Calculated properties

Gd replacing B in zinc-blende BP was studied in r2SCAN with HSE06 band edges (remark: not converged with the cell's size; such peaks were too low in GaN), where its emission maximum assuming radiative electron capture by a center of charge +1 equals 1.32 eV.
Within r2SCAN with HSE06 band edges, Sb on Ga's site in luzonite Ga3AlAs4 [P-43m] (an ordered alloy) (remark: such peaks were too low in GaN) is found to have an emission maximum assuming radiative electron capture by a center of charge +2 of 0.80 eV.
Within r2SCAN with HSE06 band edges, a W interstitial defect in Al₈SbAs₇ [F4̄3m, #216] (chemically ordered alloy) (remark: a lower state may be missing; such peaks were too low in GaN) is found to have a photoluminescence peak energy for radiative recombination of a valence-band hole with the defect in charge state 0 of 0.90 eV.
A Pd interstitial defect in 1T-HfS₂ was studied in r2SCAN+rVV10 with HSE06 band edges (remark: a lower state may be missing; a charge may not be stable; such peaks were too low in GaN), where its emission maximum assuming radiative electron capture by a center of charge +1 equals 0.55 eV.
Bi on Mo's site in 2H-MoTe2 [P63/mmc] was studied in r2SCAN+rVV10 with HSE06 band edges (remark: a charge may not be stable; such peaks were too low in GaN; this method missed its lab check on levels), where its photoluminescence peak energy for radiative recombination of a valence-band hole with the defect in charge state -1 equals 0.48 eV.
Within r2SCAN with HSE06 band edges, Ce replacing Hf in ZrHfO₄ [P2₁, #4] (chemically ordered alloy) (remark: such peaks were too low in GaN; not checked against measurements) is found to have a photoluminescence peak energy for radiative recombination of a valence-band hole with the defect in charge state -1 of 2.83 eV.
Within r2SCAN with HSE06 band edges, Fe replacing La in A-type La₂O₃ (remark: such peaks were too low in GaN; this method missed its lab check on levels) is found to have a photoluminescence peak energy for radiative recombination of a valence-band hole with the defect in charge state -1 of 1.79 eV.
K replacing Al in yttrium aluminum garnet (Al₅Y₃O₁₂) (16a site, CN = 6 (O), d_avg = 1.92 Å) was studied in r2SCAN with HSE06 band edges + a polaron self-interaction correction (remark: a lower state may be missing; such peaks were too low in GaN), where its emission maximum assuming radiative electron capture by a center of charge -1 equals 2.64 eV.
Interstitial Co in Pb2ZrTiO6 [R3m] was studied in r2SCAN with HSE06 band edges (remark: a lower state may be missing; such peaks were too low in GaN), where its photoluminescence peak energy for radiative recombination of a valence-band hole with the defect in charge state +1 equals 1.17 eV.
Ce replacing Al in Al₇InN₈ [Cm, #8] (chemically ordered alloy, 2a site, 4 N neighbors, mean bond length 1.91 Å) was studied in r2SCAN with HSE06 band edges (remark: such peaks were too low in GaN; not checked against measurements), where its photoluminescence peak energy for radiative recombination of a valence-band hole with the defect in charge state 0 equals 1.99 eV.
Within r2SCAN with HSE06 band edges + a polaron self-interaction correction, Be replacing Zr in zircon-type ZrSiO₄ (remark: such peaks were too low in GaN) is found to have an emission maximum assuming radiative electron capture by a center of charge -1 of 3.28 eV.
Within r2SCAN with HSE06 band edges, Mo replacing Zr in orthorhombic ZrPbO₃ (remark: such peaks were too low in GaN) is found to have a photoluminescence peak energy for radiative recombination of a valence-band hole with the defect in charge state +1 of 1.33 eV.
Within r2SCAN with HSE06 band edges, Bi replacing Ca in alpha-CaF₂ (remark: such peaks were too low in GaN) is found to have a photoluminescence peak energy for radiative recombination of a valence-band hole with the defect in charge state -1 of 5.04 eV.